{"compound": "SiH2Cl on SiCl-covered, Si-terminated CoSi2(111) (SiCl coverage 5.4 nm⁻²)", "system": "cell cross-section 1.12 nm^2", "method": "rev-vdW-DF2", "shortest Si–Co bond length between adsorbate and surface [angstrom]": 2.31, "shortest silicon-silicon bond from adsorbate to surface [angstrom]": 2.83, "intra-adsorbate Si–H bond length [angstrom]": 1.50, "intra-adsorbate Si–Cl bond length [angstrom]": 2.12}
{"compound": "SiCl(CH3)2/Co(0001) adsorption system", "method": "rev-vdW-DF2", "remark": "some starts fell apart, so it may be short-lived", "shortest Si–Co bond length between adsorbate and surface [angstrom]": 2.25, "shortest Cl–Co bond length between adsorbate and surface [angstrom]": 2.40, "intra-adsorbate C–Si bond length [angstrom]": 1.89, "intra-adsorbate Si–Cl bond length [angstrom]": 2.25}